DFT results

Within PBE0, trigonal InAl3Sb4 in #156 (+2% biaxial strain in the (11-20) plane) is found to have a lowest Γ-point phonon frequency excluding acoustic modes (imaginary reported as negative) of 37.04 cm⁻¹.